Q: What does hybrid DFT (HSE06) give for the (010) surface of TiZrHf2N2 (space group Amm2) (slab thickness = 3.7 Å) (remark: doubtful: it includes the strain energy of another functional's geometry)?
A: The surface energy γ is 2.43 J/m².

Q: What does hybrid DFT (HSE06) give for the (010) surface of Pt3PdGe2 (space group Pmc2_1) (slab thickness = 15.2 Å) (remark: doubtful: it includes the strain energy of another functional's geometry)?
A: The surface energy γ is 1.30 J/m².

Q: What does DFT (PBEsol) give for the (11-20) surface of Ti4InGeC2 (space group P-6m2) (7.7 Å film)?
A: The surface energy γ is 2.49 J/m².

Q: What does BEEF-vdW give for the (111) surface of Zn2Ni6N (space group Fm-3m) (slab thickness = 16.6 Å) (remark: doubtful: it includes the strain energy of another functional's geometry)?
A: The surface energy γ is 1.66 J/m².

Task: estimate the DFT (PBEsol) result for the (110) surface of rock-salt USb (slab thickness = 8.6 Å).
Answer: surface energy γ 1.34 J/m²

Task: estimate the DFT (PBEsol) result for the (001) surface of NbNi4P2 (space group P42/mnm) (5.3 Å film).
Answer: surface energy γ 2.33 J/m²

Q: What does DFT (PBEsol) give for the (100) surface of Hf2ZrNbN4 (space group I-4m2) (4.5 Å film)?
A: The surface energy γ is 1.57 J/m².

Task: estimate the MACE-MPA-0 (machine-learned potential) result for the (100) surface of Mn2Pt5Zn (space group Pbam) (8.1 Å film).
Answer: surface energy γ 1.93 J/m²

Task: estimate the WC result for the (010) surface of NiY2P (space group Amm2) (slab thickness = 11.6 Å).
Answer: surface energy γ 1.75 J/m²

Q: What does SCAN+rVV10 give for the (100) surface of GaAs (space group P4_2/mnm) (slab thickness = 13.8 Å) (remark: doubtful: it includes the strain energy of another functional's geometry)?
A: The surface energy γ is 0.54 J/m².
Experiment gives GaAs (F-43m) a surface energy of 0.76 J/m² (single crystal, (110) face, double cantilever beam).

Q: What does DFT (PBEsol) give for the (11-20) surface of Sn2Ir2Zn (space group P-3m1) (slab thickness = 8.7 Å)?
A: The surface energy γ is 1.24 J/m².

Q: What does BEEF-vdW give for the (110) surface of MnTa3 (space group P4/mmm) (slab thickness = 6.6 Å) (remark: doubtful: it includes the strain energy of another functional's geometry)?
A: The surface energy γ is 2.87 J/m².

Task: estimate the MACE-MPA-0 (machine-learned potential) result for the (110) surface of Ag3RbSe2 (space group C2/m) (slab thickness = 8.3 Å).
Answer: surface energy γ 0.26 J/m²

Q: What does PET-OMAD-S (machine-learned potential) give for the (100) surface of Zr2TiRuN4 (space group P21/m) (10.2 Å film)?
A: The surface energy γ is 2.27 J/m².

Q: What does rev-vdW-DF2 give for the (010) surface of HfMoN2 (space group Pnma) (7.5 Å film) (remark: doubtful: it includes the strain energy of another functional's geometry)?
A: The surface energy γ is 2.66 J/m².

Q: What does DFT (r2SCAN) give for the (001) surface of MgY4Te5 (space group I4/m) (9.1 Å film)?
A: The surface energy γ is 0.43 J/m².